Formula & Symmetry & Method & Result \\
\hline
cubic double perovskite BiNaCs$_2$I$_6$ & - & PBE & calculated density 4.26 g/cm³; decomposition energy (negative if stable) 27 meV/atom; energy of cohesion 2.37 eV per atom \\
BaAg2ZrS4 & I222 & HSE06 & ΔE$_f$ -1.28 eV per atom \\